First-principles data

r²SCAN+D3(BJ) run on ordered Ta₀.₅Nb₀.₅P (space group Imm2) (remark: doubtful) finished: calculated HOMO-LUMO gap = 0.000 eV
HSE06 hybrid DFT run on ordered MgTe₀.₂₅Se₀.₇₅ (space group R3m), (112̄0)-oriented surface, 10.8 Å thick layer finished: electron affinity χ = 3.25 eV
PET-OMAD-S (machine-learned potential) run on SiS₂, ultrathin sheet finished: enthalpy of formation = -0.67 eV/atom
DFT-LDA run on C (space group I4₁/amd), neutral Hᵢ center, -1% biaxial (001) strain, 32-atom supercell, elemental reference states (remark: doubtful: it includes the strain energy of another functional's geometry) finished: ΔE_f = 5.07 eV
PET-OMat-S (machine-learned potential) run on GeNiSi (space group F4̄3m), (110)-oriented surface, 7.9 Å thick layer finished: surface energy σ = 0.93 J m-2
DFT (PBE) run on Li2Mg (space group Cmcm), Cd substituting for Mg, 1 in 12 finished: electronic density of states near the Fermi level (within about 0.4 eV) = 0.478 states/eV per atom
HSE06@PBE run on chalcopyrite MgSnAs₂ (space group I4̄2d), (110)-oriented surface, 8.7 Å thick layer finished: calculated bandgap = 1.45 eV
DFT (PBE) run on ordered Cs₀.₅K₀.₅Cl (space group P4/mmm) finished: static dielectric constant = 10.9
DFT (PBEsol) run on Al4As3P (space group P-43m), neutral P vacancy, 32-atom cell finished: calculated maximum gap around the Fermi energy = 1.104 eV, calculated HOMO-LUMO gap = 0.000 eV
HSE06@PBE run on beryllium zinc selenide (BeZnSe₂) (space group P3m1) finished: calculated maximum gap around the Fermi energy = 3.242 eV, calculated HOMO-LUMO gap = 3.242 eV
DFT (PBEsol) run on ordered GaSb₀.₅As₀.₅ (space group Pmm2), neutral Gaᵢ center, 24-atom simulation cell, with respect to the elemental phases (remark: doubtful: it includes the strain energy of another functional's geometry) finished: ΔE_f = 1.20 eV
PET-OMat-S (machine-learned potential) run on Y2STe2 (space group Amm2) finished: polycrystalline shear modulus in the Voigt-Reuss-Hill approximation = 16.31 GPa, polycrystalline Young's modulus (Hill) = 43.85 GPa, Poisson's ratio (Hill) = 0.345, longitudinal sound speed in the polycrystalline material = 3.905 km/s, transverse wave speed c_T in a polycrystalline solid = 1.901 km/s, Debye temperature Θ_D from the average sound velocity = 195.8 K
revTPSS run on iron nickel phosphide (FeNiP) (space group P6̄2m), As_P center (next to 3 Fe and 6 Ni), 16.7% As substitution finished: electronic density of states near the Fermi level (within about 0.4 eV) = 0.600 states/eV per atom, spin polarization near E_F = -44.02 %, total spin moment m_s of the cell = 7.958 μ_B, maximum local spin moment = 1.457 μ_B
WC run on ordered Zr₀.₅Ti₀.₅N (space group P4/mmm), Hf_Zr center, 25% Hf substitution finished: electronic density of states near the Fermi level (within about 0.4 eV) = 0.420 states/eV per atom
revPBE run on Ag3In (space group P-6m2), (11-20) surface, 4.6 Å film (remark: doubtful) finished: electronic density of states near the Fermi level (within about 0.2 eV) = 0.499 states/eV per atom
rev-vdW-DF2 run on Sc4InAl3N8 (space group P2/m) (remark: doubtful: it includes the strain energy of another functional's geometry) finished: enthalpy of formation = -1.43 eV/atom
r2SCAN meta-GGA run on K2ClBr (space group R-3m), O substituting for Cl, 1 in 7 finished: total spin moment m_s of the cell = 0.997 μ_B, maximum local spin moment = 0.746 μ_B
DFT (PBEsol) run on W2CSi (space group P-6m2), (11-20) surface, 8.9 Å film finished: work function Φ = 4.53 eV
PW91 run on Pb8Se3STe4 (space group R-3m) (remark: doubtful: it includes the strain energy of another functional's geometry) finished: enthalpy of formation = -0.48 eV/atom
PET-MAD-S 1.6 (machine-learned potential) run on Cd₃F₂Br₄ (space group I4/mmm), (100)-oriented surface, 15.8 Å thick layer finished: surface energy σ = 0.14 J m-2
DFT (PBE) run on CuNiTe2 (space group P-3m1) finished: volume = 19.7 A^3/atom
DFT (PBE) run on Ba2HfZrO6 (space group P4/mmm) finished: a = 4.217 Å, c = 8.434 Å, crystallographic density D_x = 7.091 g/cc, mean distance to the closest neighbouring atom = 2.280 Å, avg. distance from Zr to its 6 NNs = 2.111 Å
r2SCAN meta-GGA run on Ca3AsCl3 (space group Pm-3m), Se substituting for Cl, 1 in 12 finished: substitutional energy = 2.47 eV
r2SCAN meta-GGA run on Re2SiGe (space group P21), (100) surface, 9.6 Å film (remark: doubtful: it includes the strain energy of another functional's geometry) finished: surface energy σ = 1.97 J m-2
r²SCAN+D3(BJ) run on wurtzite AlN, neutral Alᵢ center, 36-atom cell, Al-rich growth conditions (remark: doubtful: it includes the strain energy of another functional's geometry) finished: ΔE_f = 10.31 eV
PET-OMat-S (machine-learned potential) run on In₄Ga₃BAl₂Sb₁₀ (space group C2) finished: enthalpy of formation = -0.02 eV/atom
DFT (PBEsol) run on Ca₆AuMg intermetallic (space group C2/m), (100)-oriented surface, 11.8 Å thick layer finished: electronic density of states near the Fermi level (within about 0.2 eV) = 0.890 states/eV per atom
DFT (PBE) run on tin carbide (SnC) (space group Fm3̄m), (001)-oriented surface, 7.1 Å thick layer (remark: doubtful) finished: electronic density of states near the Fermi level (within about 0.2 eV) = 0.497 states/eV per atom
DFT (PBEsol) run on yttrium nitride (YN), (001)-oriented slab, roughly 15 Å in thickness, outermost Y sites occupied by La finished: ionization potential (IP) = 2.05 eV
DFT (PBEsol) run on hafnium titanium nitride (HfTi₂N₃) (space group I4/mmm) finished: electronic density of states near the Fermi level (within about 0.2 eV) = 0.360 states/eV per atom
DFT-LDA run on SnGe (space group P63/mmc) finished: volume = 22.9 A^3/atom
DFT (PBEsol) run on ordered Mg₀.₅Zn₀.₅Se, (112̄0)-oriented slab, film thickness ~8 Å, {110}-oriented with respect to the parent cubic axes, O in place of the outermost Se finished: ionization potential (IP) = 5.42 eV